Simulation summary

## gas-phase reaction RhCp(CO)(N2) → RhCp(N2) + CO
a collision-limit estimate on CCSD(T)//PBE0-D3(BJ) results
remark: not checked against measurements
log10 of the upper limit to the high-pressure-limit rate constant (s⁻¹) at 200 °C: -5.6
log10 of the upper limit to the high-pressure-limit rate constant (s⁻¹) at 300 °C: -1.4
log10 of the upper limit to the high-pressure-limit rate constant (s⁻¹) at 400 °C: 1.6

## amorphous In-Ga-Zn oxide (In:Ga:Zn = 4:1:1), O atom (bonded to 2 In and 1 Ga; 3.59 Å from the defect) at interstitial H (charge -1; as a hydroxyl; nearest metals Ga at 2.3 Å, In at 2.4 Å, In at 2.6 Å, Zn at 2.7 Å and In at 2.7 Å)
DFT-r2SCAN results
remark: not checked against measurements; a learned potential made the glass; metals trap two of the electrons, and in HSE06 such forms are almost never as stable as charge +1; without the cell's charged background, about 0.2 eV higher per unit of positive charge; with the core hole its sign may differ
ΔE_B(O 1s, initial state) with respect to the pristine-film O average: -0.07 eV
defect-induced initial-state shift in the O 1s binding energy of the same atom: 0.03 eV